Simulation summary

| formula | system | functional | result |
|---|---|---|---|
| second intermediate in the aqueous cleavage of the Si-N bond of Si(NH2)3-N(SiH3)2 (a cluster model of silicon nitride) by water | 3 further explicit waters, in pure water, associative path; at this point: adduct | B3LYP-D4/C-PCM | Si-N distance (bond to the leaving group) 2.019 Å; Si-O distance (new bond) 1.670 Å; angle between the new bond and the bond to the leaving group 91 degrees |
| first intermediate in the aqueous cleavage of the Si-N bond of Si(NHSiH3)2(NH2)-NHSiH3 (a cluster model of silicon nitride) by water | 3 further explicit waters, in pure water, associative path; at this point: adduct | B3LYP-D4/C-PCM | Si-N distance (bond to the leaving group) 1.768 Å; Si-O distance (new bond) 1.751 Å; angle between the new bond and the bond to the leaving group 94 degrees |
| first transition state in the aqueous cleavage of the Si-N bond of Si(OSiH3)2(NH2)-NHSiH3 (a cluster model of silicon oxynitride) by acid hydrolysis with H3O⁺ | 3 further explicit waters, etchant at 1 mol/L, associative path; at this point: Si-O forms | B3LYP-D4/C-PCM | Si-N distance (bond to the leaving group) 1.712 Å; magnitude of the imaginary frequency 101 cm-1; Si-O distance (forming bond) 2.296 Å; angle between the forming bond and the bond to the leaving group 84 degrees |
| reactant complex for HN(CH3)2 + cyclo[OSiH2OSiH2] → CH3N(CH3)SiH2OSiH2OH in the gas phase | singlet; second reactant: a molecular model of a siloxane ring of two Si; surface modeled: silica | ωB97X-D3(BJ) | Si-N distance (bond that the reaction forms) 2.10 Å; Si-N Mayer bond order (bond that the reaction forms) 0.48 |
| intermediate 2 of Si(OH)3-NHSiH3 + H2O (Si–N scission, NH3-assisted, aqueous, silicon nitride cluster model) | 3 further explicit waters, etchant at 1 mol/L, associative path; at this point: adduct | B3LYP-D4/C-PCM | Si-N distance (bond to the leaving group) 1.742 Å |
| sixth intermediate in the aqueous cleavage of the Si-N bond of Si(NH2)2F-NHSiH3 (a cluster model of silicon nitride) by water (helped by HF) | 3 further explicit waters, etchant at 1 mol/L, associative path; at this point: adduct | B3LYP-D4/C-PCM | Si-N distance (bond to the leaving group) 1.955 Å |
| gaseous Si(NMe2) | name: (dimethylamido)silicon | ωB97X-D3(BJ) | Si-N distance 1.705 Å |
| first transition state in the aqueous cleavage of the Si-N bond of Si(OH)3-NHSiH3 (a cluster model of silicon nitride) by water (helped by H2PO4⁻) | 3 further explicit waters, etchant at 1 mol/L, associative path; at this point: Si-O forms | B3LYP-D4/C-PCM | Si-N distance (bond to the leaving group) 1.901 Å; magnitude of the imaginary frequency 157 cm-1; Si-O distance (forming bond) 2.272 Å; angle between the forming bond and the bond to the leaving group 175 degrees |
| the second transition state in the aqueous cleavage of the Si-N bond of Si(OH)3-NH2 (a cluster model of silicon nitride) by acetic acid | 3 further explicit waters, etchant at 1 mol/L, associative path; at this point: Si-N breaks | B3LYP-D4/C-PCM | Si-N distance (bond to the leaving group) 2.590 Å; magnitude of the imaginary frequency 89 cm-1 |
| first transition state in the aqueous cleavage of the Si-N bond of Si(NH2)3-NHSiH3 (a cluster model of silicon nitride) by water (helped by H2PO4⁻) | 3 further explicit waters, etchant at 1 mol/L, associative path; at this point: Si-O forms | B3LYP-D4/C-PCM | Si-N distance (bond to the leaving group) 1.706 Å; magnitude of the imaginary frequency 105 cm-1; Si-O distance (forming bond) 2.314 Å; angle between the forming bond and the bond to the leaving group 86 degrees |
| the transition state of the gas-phase ligand exchange SiH(N(CH3)2)3 + AlH3 → SiH2(N(CH3)2)2 + AlH2(N(CH3)2) | singlet path | ωB97X-D3(BJ) | Si-N distance (breaking bond) 1.88 Å; Si-N Mayer bond order (breaking bond) 0.74; Al-H distance (breaking bond) 1.76 Å; Al-H Mayer bond order (breaking bond) 0.44; Si-H distance (forming bond) 1.70 Å; Si-H Mayer bond order (forming bond) 0.40 |
| third transition state in the aqueous cleavage of the Si-N bond of Si(OSi(OH)3)(OH)2-NHSiH3 (a cluster model of nitride with silica on it) by acid hydrolysis with H3O⁺ | 3 further explicit waters, etchant at 1 mol/L, associative path; at this point: Si-N breaks | B3LYP-D4/C-PCM | Si-N distance (bond to the leaving group) 2.436 Å; magnitude of the imaginary frequency 189 cm-1 |
| second intermediate in the aqueous cleavage of the Si-N bond of Si(NHSiH3)(OSiH3)(OH)-NHSiH3 (a cluster model of silicon oxynitride) by F⁻ | 3 further explicit waters, etchant at 1 mol/L, associative path; at this point: adduct | B3LYP-D4/C-PCM | Si-N distance (bond to the leaving group) 2.017 Å; Si-F distance (new bond) 1.730 Å; angle between the new bond and the bond to the leaving group 175 degrees |
| third transition state in the aqueous cleavage of the Si-N bond of Si(OH)2-NH in the ring Si(OH)2NH(SiH2NH)3 (a cluster model of silicon nitride) by HF2⁻ | 3 further explicit waters, etchant at 1 mol/L, associative path; at this point: Si-N breaks | B3LYP-D4/C-PCM | Si-N distance (bond to the leaving group) 2.485 Å; magnitude of the imaginary frequency 154 cm-1 |
| intermediate 1 for Si-N cleavage of Si(NHSiH3)2(NH2)-NHSiH3 (Si3N4 cluster model) by HF in aqueous solution | 3 further explicit waters, etchant at 1 mol/L, associative path; at this point: adduct | B3LYP-D4/C-PCM | Si-N distance (bond to the leaving group) 1.763 Å; Si-F distance (new bond) 1.747 Å; angle between the new bond and the bond to the leaving group 89 degrees |
| fourth transition state in the aqueous cleavage of the Si-N bond of SiF3-NHSiH3 (a cluster model of silicon nitride) by NH2OH (by its O) | 3 further explicit waters, etchant at 1 mol/L, associative path; at this point: H transfer | B3LYP-D4/C-PCM | Si-N distance (bond to the leaving group) 1.861 Å; magnitude of the imaginary frequency 1032 cm-1 |
| the fourth intermediate in the aqueous cleavage of the Si-N bond of SiF3-NHSiH3 (a cluster model of silicon nitride) by water (helped by H3PO4) | 3 further explicit waters, etchant at 1 mol/L, associative path; at this point: adduct | B3LYP-D4/C-PCM | Si-N distance (bond to the leaving group) 1.952 Å |
| third intermediate in the aqueous cleavage of the Si-N bond of Si(NH2)F2-N(SiH3)2 (a cluster model of silicon nitride) by acid hydrolysis with H3O⁺ | 3 further explicit waters, etchant at 1 mol/L, associative path; at this point: adduct | B3LYP-D4/C-PCM | Si-N distance (bond to the leaving group) 1.946 Å; Si-O distance (new bond) 1.614 Å; angle between the new bond and the bond to the leaving group 97 degrees |
| intermediate in the aqueous cleavage of the Si-N bond of Si(NH2)2F-NHSiH3 (a cluster model of silicon nitride) by HF | no further explicit waters, etchant at 1 mol/L, associative path; at this point: adduct | B3LYP-D4/C-PCM | Si-N distance (bond to the leaving group) 2.074 Å |
| the gas-phase reaction Si(CH3)3(N(CH3)2) + cyclo[OSiH2OSiH2] → Si(CH3)3(OSiH2OSiH2N(CH3)2) | second reactant: a molecular model of a siloxane ring of two Si; surface modeled: silica | ωB97X-D3(BJ) | Si-N distance (reacting bond in the first reactant) 1.74 Å; Si-N Mayer bond order (reacting bond in the first reactant) 1.07; Hirshfeld charge on the Si in the first reactant 0.41 e; Si-O distance (reacting bond in the second reactant) 1.68 Å; Si-O Mayer bond order (reacting bond in the second reactant) 1.06; Hirshfeld charge on the Si at the reaction site in the second reactant 0.5 e |
| transition state 3 for aqueous-phase rupture of the Si–N bond by OH⁻ in a Si(NHSiH3)F2-NHSiH3 cluster representing silicon nitride | 3 further explicit waters, etchant at 1 mol/L, associative path; at this point: Si-N breaks and H transfer | B3LYP-D4/C-PCM | Si-N distance (bond to the leaving group) 2.104 Å; magnitude of the imaginary frequency 722 cm-1 |
| fourth transition state in the aqueous cleavage of the Si-N bond of SiH(NH2)2-NHSiH3 (a cluster model of hydrogen-rich nitride or polysilazane) by HF | 3 further explicit waters, etchant at 1 mol/L, associative path; at this point: H transfer | B3LYP-D4/C-PCM | Si-N distance (bond to the leaving group) 1.924 Å; magnitude of the imaginary frequency 605 cm-1 |
| third transition state in the aqueous cleavage of the Si-N bond of Si(NHSiH3)(NH2)2-NHSiH3 (a cluster model of silicon nitride) by water | 3 further explicit waters, in pure water, associative path; at this point: H transfer | B3LYP-D4/C-PCM | Si-N distance (bond to the leaving group) 2.050 Å; magnitude of the imaginary frequency 741 cm-1 |
| second transition structure in the reaction where HF cleaves the Si–N bond of SiF3–NHSiH3 (a molecular model of silicon nitride) in water | 3 further explicit waters, etchant at 1 mol/L, associative path; at this point: 2 H transfers | B3LYP-D4/C-PCM | Si-N distance (bond to the leaving group) 1.783 Å; magnitude of the imaginary frequency 902 cm-1 |